Calculated properties

crystal, functional, remark, result
Y3Al5O12(110) (Ia-3d)/CdS(110) (F-43m) interface, r²SCAN+rVV10 with HSE06 band edges, -, ΔEv (Y3Al5O12 relative to CdS) -1.62 eV; ΔEc (Y3Al5O12 relative to CdS) 2.52 eV
Rb2Se(111) (Fm-3m)/Al2O3(0001) (R-3c) interface, r²SCAN+rVV10 with HSE06 band edges, -, ΔEv (Rb2Se relative to Al2O3) 2.22 eV; ΔEc (Rb2Se relative to Al2O3) -3.35 eV
"NdBO3(011) (Pnma)/TiO2(101) (P4_2/mnm) interface, fit 2", r²SCAN+rVV10 with HSE06 band edges, 4f levels left out, ΔEv (NdBO3 relative to TiO2) -0.352 eV; ΔEc (NdBO3 relative to TiO2) 2.70 eV
SrGeO3(10-1) (C2/c)/TiO2(110) (P4_2/mnm) interface, r²SCAN+rVV10 with HSE06 band edges, -, ΔEv (SrGeO3 relative to TiO2) -1.15 eV; ΔEc (SrGeO3 relative to TiO2) 0.749 eV
F-43m CuI(110) on I-42d CuGaS2(110), r²SCAN+rVV10 with HSE06 band edges, -, ΔEv (CuI relative to CuGaS2) 0.114 eV; ΔEc (CuI relative to CuGaS2) 0.486 eV
Mg2Sn(111) (Fm-3m)/SrHfO3(010) (Pnma) interface, r²SCAN+rVV10 with HSE06 band edges, -, ΔEv (Mg2Sn relative to SrHfO3) 4.93 eV; ΔEc (Mg2Sn relative to SrHfO3) -0.771 eV
"SrTe(100) (Fm-3m)/Mg2Sn(110) (Fm-3m) interface, fit 2", r²SCAN+rVV10 with HSE06 band edges, -, ΔEv (SrTe relative to Mg2Sn) -1.44 eV; ΔEc (SrTe relative to Mg2Sn) 0.714 eV
Cu3NbS4(110) (P-43m)/GeSb2Te4(0001) (R-3m) interface, r²SCAN+rVV10 with HSE06 band edges, -, ΔEv (Cu3NbS4 relative to GeSb2Te4) -0.577 eV; ΔEc (Cu3NbS4 relative to GeSb2Te4) 1.77 eV
Ge(110) (Fd-3m)/BP(110) (F-43m) interface, r²SCAN+rVV10 with HSE06 band edges, -, ΔEv (Ge relative to BP) 0.750 eV; ΔEc (Ge relative to BP) -0.529 eV
"BP(100) (F-43m)/CdTe(100) (F-43m) interface, fit 2", r²SCAN+rVV10 with HSE06 band edges, -, ΔEv (BP relative to CdTe) 0.502 eV; ΔEc (BP relative to CdTe) 1.16 eV
"P41212 TeO2(101) on P63mc MgTe(10-10), fit 2", r²SCAN+rVV10 with HSE06 band edges, -, ΔEv (TeO2 relative to MgTe) -1.82 eV; ΔEc (TeO2 relative to MgTe) -0.805 eV
MgPSe3(0001) (R-3)/WSe2(0001) (P6_3/mmc) interface, r²SCAN+rVV10 with HSE06 band edges, -, ΔEv (MgPSe3 relative to WSe2) -1.60 eV; ΔEc (MgPSe3 relative to WSe2) -0.0115 eV
Fm-3m LiCl(100) on Pm-3m Ca3BiN(100), r²SCAN+rVV10 with HSE06 band edges, -, ΔEv (LiCl relative to Ca3BiN) -5.13 eV; ΔEc (LiCl relative to Ca3BiN) 2.05 eV
GdTaO4(010) (P2/c)/KN3(101) (I4/mcm) interface, r²SCAN+rVV10 with HSE06 band edges, 4f levels left out, ΔEv (GdTaO4 relative to KN3) -1.13 eV; ΔEc (GdTaO4 relative to KN3) -1.05 eV
Nd2O2Se(0001) (P-3m1)/BaNiF6(11-20) (R-3m) interface, r²SCAN+rVV10 with HSE06 band edges, 4f levels left out, ΔEv (Nd2O2Se relative to BaNiF6) 3.62 eV; ΔEc (Nd2O2Se relative to BaNiF6) 2.62 eV
SrMnO3(100) (Pm-3m)/HfZrO4(001) (P-1) [baddeleyite (001)] interface, r²SCAN+rVV10 with HSE06 band edges, -, ΔEv (SrMnO3 relative to HfZrO4) 1.74 eV; ΔEc (SrMnO3 relative to HfZrO4) -1.68 eV